DFT results

Crystal; Space group; Theory; Result
NaTlCdF6; P42nm, No. 102; r²SCAN; "2p orbital population per F atom (occupied states) 5.7; normalized first moment of the occupied F 2p projected density of states about the VBM -1.53 eV"
Sr3Zn2Sn3; Cmcm, No. 63; r²SCAN; "3d orbital population per Zn atom (occupied states) 10; centroid of the occupied Zn 3d PDOS (EF = 0) -7.78 eV; 5s orbital population per Sn atom (occupied states) 1.7; centroid of the occupied Sn 5s PDOS (EF = 0) -7.58 eV; 5p orbital population per Sn atom (occupied states) 3.9; centroid of the occupied Sn 5p PDOS (EF = 0) -2.33 eV"
NaLi2(NH)(NH2); Pm; r²SCAN; "2p orbital population per N atom (occupied states) 4.6; normalized first moment of the occupied N 2p projected density of states about the VBM -2.84 eV; 1s orbital population per H atom (occupied states) 0.4; normalized first moment of the occupied H 1s projected density of states about the VBM -6.50 eV"
CsGdO2; P63/mmc, No. 194; r²SCAN; "2p orbital population per O atom (occupied states) 5.0; normalized first moment of the occupied O 2p projected density of states about the VBM -1.20 eV"
V4CoIr3; I4/mmm, No. 139; r²SCAN; "3d orbital population per V atom (occupied states) 3.9; centroid of the occupied V 3d PDOS (EF = 0) -2.22 eV; 3d orbital population per Co atom (occupied states) 7.8; centroid of the occupied Co 3d PDOS (EF = 0) -2.16 eV; 5d orbital population per Ir atom (occupied states) 7.9; centroid of the occupied Ir 5d PDOS (EF = 0) -3.69 eV"
sodium telluride (Na2Te); Fm-3m, No. 225; r2SCAN+rVV10; "5s orbital population per Te atom (occupied states) 1.8; normalized first moment of the occupied Te 5s projected density of states about the VBM -9.20 eV; 5p orbital population per Te atom (occupied states) 5.3; normalized first moment of the occupied Te 5p projected density of states about the VBM -0.72 eV"
ZnGaBi; F-43m, No. 216; r²SCAN; "3d orbital population per Zn atom (occupied states) 10; centroid of the occupied Zn 3d PDOS (EF = 0) -7.76 eV; 4s orbital population per Ga atom (occupied states) 1.8; centroid of the occupied Ga 4s PDOS (EF = 0) -5.18 eV; 4p orbital population per Ga atom (occupied states) 1.9; 6s orbital population per Bi atom (occupied states) 1.8"
BaTi8O16; C2/c, No. 15; r2SCAN+U; "5p orbital population per Ba atom (occupied states) 5.9; normalized first moment of the occupied Ba 5p projected density of states about the VBM -13.46 eV; 3d orbital population per Ti atom (occupied states) 1.9; normalized first moment of the occupied Ti 3d projected density of states about the VBM -5.47 eV; 2p orbital population per O atom (occupied states) 4.9; normalized first moment of the occupied O 2p projected density of states about the VBM -4.99 eV"
Ac2Ta2O7Cl2; C2/m, No. 12; r²SCAN; "6d orbital population per Ac atom (occupied states) 1.1; normalized first moment of the occupied Ac 6d projected density of states about the VBM -2.43 eV; 5f orbital population per Ac atom (occupied states) 0.4; normalized first moment of the occupied Ac 5f projected density of states about the VBM -1.91 eV; 5d orbital population per Ta atom (occupied states) 2.3; normalized first moment of the occupied Ta 5d projected density of states about the VBM -3.51 eV"
Rb2KNp2O7; P-1, No. 2; r2SCAN+U; "5f orbital population per Np atom (occupied states) 3.6; normalized first moment of the occupied Np 5f projected density of states about the VBM -1.97 eV; 2p orbital population per O atom (occupied states) 4.7; normalized first moment of the occupied O 2p projected density of states about the VBM -2.83 eV"
Zr5Ge2Te; I4/mcm; r²SCAN; "4d orbital population per Zr atom (occupied states) 3.2; centroid of the occupied Zr 4d PDOS (EF = 0) -1.67 eV; 4s orbital population per Ge atom (occupied states) 1.3; centroid of the occupied Ge 4s PDOS (EF = 0) -8.97 eV; 4p orbital population per Ge atom (occupied states) 3.0; centroid of the occupied Ge 4p PDOS (EF = 0) -2.88 eV"
UMoB4; Pbam, No. 55; r²SCAN; "2p orbital population per B atom (occupied states) 2.3; centroid of the occupied B 2p PDOS (EF = 0) -4.47 eV"
Zr3Te; I-4, No. 82; r²SCAN; "4d orbital population per Zr atom (occupied states) 3.2; centroid of the occupied Zr 4d PDOS (EF = 0) -1.58 eV; 5s orbital population per Te atom (occupied states) 1.6; centroid of the occupied Te 5s PDOS (EF = 0) -13.15 eV; 5p orbital population per Te atom (occupied states) 4.1; centroid of the occupied Te 5p PDOS (EF = 0) -5.15 eV"
Ce2Ru2In3; Pnma, No. 62; r²SCAN; "5s orbital population per In atom (occupied states) 1.0; centroid of the occupied In 5s PDOS (EF = 0) -5.97 eV; 5p orbital population per In atom (occupied states) 2.0; centroid of the occupied In 5p PDOS (EF = 0) -2.51 eV"
C16H32Co3N6O16S2; P-1; r2SCAN+rVV10; "2p orbital population per C atom (occupied states) 2.5; normalized first moment of the occupied C 2p projected density of states about the VBM -6.34 eV; 2p orbital population per O atom (occupied states) 4.8; normalized first moment of the occupied O 2p projected density of states about the VBM -4.66 eV; 3p orbital population per S atom (occupied states) 1.2; normalized first moment of the occupied S 3p projected density of states about the VBM -7.59 eV"
K2ZnGeO4; Pca21, No. 29; r²SCAN; "4p orbital population per Ge atom (occupied states) 1.0; normalized first moment of the occupied Ge 4p projected density of states about the VBM -3.36 eV; 2p orbital population per O atom (occupied states) 5.2; normalized first moment of the occupied O 2p projected density of states about the VBM -1.75 eV"
Cs5U2S4AtCl8; Immm; r2SCAN+rVV10; "5p orbital population per Cs atom (occupied states) 6.0; normalized first moment of the occupied Cs 5p projected density of states about the VBM -8.07 eV; 6d orbital population per U atom (occupied states) 2.3; 5f orbital population per U atom (occupied states) 2.8; normalized first moment of the occupied U 5f projected density of states about the VBM -0.88 eV; 3p orbital population per S atom (occupied states) 4.2"
Hf3CoTe; P21/m, No. 11; r²SCAN; "5d orbital population per Hf atom (occupied states) 3.2; centroid of the occupied Hf 5d PDOS (EF = 0) -2.16 eV; 3d orbital population per Co atom (occupied states) 7.8; centroid of the occupied Co 3d PDOS (EF = 0) -2.12 eV; 5s orbital population per Te atom (occupied states) 1.6; centroid of the occupied Te 5s PDOS (EF = 0) -13.12 eV"
tetragonal Nd2MoO6; I41/acd, No. 142; r²SCAN; "5d orbital population per Nd atom (occupied states) 1.2; normalized first moment of the occupied Nd 5d projected density of states about the VBM -2.16 eV; 4d orbital population per Mo atom (occupied states) 3.4; normalized first moment of the occupied Mo 4d projected density of states about the VBM -4.74 eV; 2p orbital population per O atom (occupied states) 4.8; normalized first moment of the occupied O 2p projected density of states about the VBM -2.33 eV"
C3H2CuN7; P21/c, No. 14; r2SCAN+rVV10; "1s orbital population per H atom (occupied states) 0.5; normalized first moment of the occupied H 1s projected density of states about the VBM -8.59 eV"
NaNp2F8; C2/m, No. 12; r2SCAN+U; "6d orbital population per Np atom (occupied states) 1.0; centroid of the occupied Np 6d PDOS (EF = 0) -6.32 eV; 5f orbital population per Np atom (occupied states) 3.8; centroid of the occupied Np 5f PDOS (EF = 0) -1.34 eV; 2p orbital population per F atom (occupied states) 5.5; centroid of the occupied F 2p PDOS (EF = 0) -5.33 eV"
YHfCu2Ga2; P-6m2, No. 187; r²SCAN; "4d orbital population per Y atom (occupied states) 2.0; centroid of the occupied Y 4d PDOS (EF = 0) -2.09 eV; 5d orbital population per Hf atom (occupied states) 3.2; centroid of the occupied Hf 5d PDOS (EF = 0) -2.44 eV; 3d orbital population per Cu atom (occupied states) 9.6; centroid of the occupied Cu 3d PDOS (EF = 0) -3.47 eV"
BaBeP2O7; P-1; r²SCAN; "5p orbital population per Ba atom (occupied states) 5.9; normalized first moment of the occupied Ba 5p projected density of states about the VBM -10.21 eV; 3p orbital population per P atom (occupied states) 1.1; normalized first moment of the occupied P 3p projected density of states about the VBM -5.36 eV; 2p orbital population per O atom (occupied states) 5.1; normalized first moment of the occupied O 2p projected density of states about the VBM -2.85 eV"
CsBi3Se5; Pnma, No. 62; r2SCAN+rVV10; "5p orbital population per Cs atom (occupied states) 6.0; normalized first moment of the occupied Cs 5p projected density of states about the VBM -8.07 eV; 6s orbital population per Bi atom (occupied states) 2.0; normalized first moment of the occupied Bi 6s projected density of states about the VBM -10.06 eV; 6p orbital population per Bi atom (occupied states) 2.3; 4p orbital population per Se atom (occupied states) 4.7"